Computed values

WN in P6_3mc, hexagonal, (10-10) surface, 5.1 Å slab by PBE -> E_vac − EF 4.91 eV; vs measured: WN (phase not stated): work function = 5 eV (capacitor top electrode material)
TiHfSi4 in F222, orthorhombic, (110) surface, 4.3 Å slab by r²SCAN -> E_vac − EF 3.60 eV
C54 TiSi2, (010) surface, 10.2 Å slab by LDA -> E_vac − EF 4.83 eV; vs measured: TiSi2 (Fddd): work function = 4 eV (approximate mid-value of reported values)
TiZrN2 in R-3m, rhombohedral, (10-10) surface, 5.3 Å slab by LDA -> E_vac − EF 4.04 eV
ZnSiN2 in R-3m, (11-20) surface, 4.3 Å film by PBE (remark: doubtful: the cell's symmetry or starting geometry may have kept it from a lower structure) -> E_vac − EF 4.49 eV
NiRuGe2 in Pmn2_1, orthorhombic, (010) surface, 17.0 Å slab by rev-vdW-DF2 -> E_vac − EF 4.73 eV
Al6VY in I4mm, tetragonal, (100) surface, 10.0 Å slab by PBEsol -> E_vac − EF 4.12 eV
Ti2Nb3HfC6 in C2/m, monoclinic, (100) surface, 13.3 Å slab by AM05 -> E_vac − EF 3.70 eV